DFT results

[r²SCAN] potassium metasilicate in Cmcm, No. 63 (remark: doubtful): harmonic average of the effective mass of holes over crystal directions = 1.644 m_0
[PBEsol] As2N5P in Cm, No. 8: harmonic average of the effective mass of holes over crystal directions = 1.466 m_0, polycrystalline shear modulus in the Voigt-Reuss-Hill approximation = 80.28 GPa, Hill Young's modulus EH = 191.9 GPa, maximum phonon frequency at Γ (simulation cell) = 1012 cm^-1, enthalpy of mixing ΔH_mix from the Imm2 end members P3N5 and As3N5 = 74.02 meV per atom, VRH Poisson's ratio = 0.195